Crystal  Symmetry  System  Method  Result
CoCu5  Cmmm  -  PET-OMat-S (machine-learned potential)  minimum optical phonon frequency ω_min at the Γ point (imaginary modes negative) 151.1 cm-1
CoNiF2Br2  Pm  -  rVV10  net spin moment 0.8 Bohr magnetons per atom
Sc2Te3  P21/m  -  PET-OMat-S (machine-learned potential)  bulk modulus B 30 GPa
Zr2CoRh  P4/mmm, No. 123  -  GAM  net spin moment 0.4 Bohr magnetons per atom
Ba2Cu3AgO4  C2/m  at 3 GPa  r2SCAN+rVV10  theoretical energy gap 1.9 eV
FeRu3Ga12  Amm2, No. 38  -  r²SCAN  volume 17 Å^3/atom
ordered Sc4ZrMg0.5Zn0.5  I4/mmm, No. 139  -  r2SCAN+SOC  ΔH_f 0.0 eV per atom
Sr4Zr3PbO12  Im-3m, No. 229  -  HSE06  theoretical energy gap 4.3 eV